Simulation summary

r2SCAN+rVV10 predicts that a free-standing (001) slab of antipolar orthorhombic (Pbca) Hf0.5Zr0.5O2 with 6 cation layers (2 HF adsorbed on each side of the slab per 53 Å² cell, Hf and Zr on alternating planes, indexed to a 10.0 × 5.2 × 5.1 Å bulk cell) (remark: not checked against measurements) has an average bond length of 4-fold coordinated surface O of 2.19 angstrom, an avg. Bader charge of surface O (CN = 4) of -1.35 e, a ⟨d_M–OH⟩ for surface μ_2-OH of 2.18 angstrom and a mean net Bader charge of OH bridging 2 cations at the surface of -0.67 e.